Cd2Cr3IrS8 (space group #12) by DFT (r2SCAN) => shear modulus 35 GPa, Young's modulus 90 GPa
NiRhAs (space group #129) by DFT (r2SCAN) => shear modulus 72 GPa, Young's modulus 193 GPa